Computed values

DD-RSH-CAM gives Er on the Ge site in rutile GeO2 (P42/mnm) (remark: a further charge may be stable; this method missed its lab check) a highest thermodynamically stable charge state of 1 e and a q_min (lowest stable charge state) of -1 e. r²SCAN with HSE06 band edges gives K on the B site in zinc blende BP (F-43m) a highest thermodynamically stable charge state of 1 e. r²SCAN with HSE06 band edges predicts that Mn on the Al site in ordered Ga0.125Al0.875N (Cm) (ordered alloy, Wyckoff position 4b, coordinated by 4 N at an average distance of 1.89 Å) (remark: this method missed its lab check) has a highest thermodynamically stable charge state of 2 e and a q_min (lowest stable charge state) of -1 e. r²SCAN with HSE06 band edges predicts that Na on Mg's site in MgZn3Se4 (P-43m) (an ordered alloy) (remark: a further charge may be stable; this method missed its lab check) has a highest thermodynamically stable charge state of 0.00 e and a q_min (lowest stable charge state) of -1 e. HSE gives Cd on the Ga site in GaP (remark: not checked against measurements) a highest thermodynamically stable charge state of 0.00 e and a q_min (lowest stable charge state) of -1 e. r²SCAN+rVV10 with HSE06 band edges predicts that a Li interstitial in galena (PbS) (Fm-3m) (remark: a lower state may be missing; this method missed its lab check) has a highest thermodynamically stable charge state of 1 e and a q_min (lowest stable charge state) of 0.00 e. HSE gives Sb on Ga's site in Ga3AlP4 (P-43m) (an ordered alloy) (remark: a further charge may be stable) a highest thermodynamically stable charge state of 2 e and a q_min (lowest stable charge state) of 0.00 e. HSE gives Ca on La's site in cubic La2O3 (Ia-3) (on the 24d site with 6 O neighbours at a mean 2.45 Å) (remark: a charge may not be stable; not checked against measurements) a highest thermodynamically stable charge state of 2 e. r²SCAN+rVV10 with HSE06 band edges gives an Ag interstitial in orthorhombic Sb2Se3 (Pnma) (remark: a lower state may be missing; a charge may not be stable) a highest thermodynamically stable charge state of 3 e. DD-RSH-CAM gives Au on the Ca site in fluorite CaF2 (remark: a further charge may be stable; the carriers may be the host's own; a charge may not be stable; this method missed its lab check) a highest thermodynamically stable charge state of 3 e. r²SCAN with HSE06 band edges predicts that Co on the Sc site in cubic Sc2O3 (Ia-3) (site 8a, first coordination shell 6 × O, average site–O distance 2.12 Å) (remark: a further charge may be stable; this method missed its lab check) has a highest thermodynamically stable charge state of 2 e and a q_min (lowest stable charge state) of -2 e. HSE gives Au on the W site in 2H-WS2 (remark: a charge may not be stable) a highest thermodynamically stable charge state of 1 e.